{"compound": "intermetallic ZrAu₂Al₂", "space_group": "F-43m, No. 216", "method": "r2SCAN", "net spin moment [Bohr magnetons per atom]": 0.0}
{"compound": "Mg₂CoSe₃ (magnesium cobalt selenide)", "space_group": "Pmm2, No. 25", "method": "r2SCAN+rVV10", "net spin moment [Bohr magnetons per atom]": 0.0}
{"compound": "SrAcFePaO6", "space_group": "Pc", "method": "r2SCAN+U", "remark": "the magnetic order is undecided", "net spin moment [Bohr magnetons per atom]": 0.0}
{"compound": "Sr3La2As4", "space_group": "P21/c", "method": "r2SCAN", "net spin moment [Bohr magnetons per atom]": 0.0}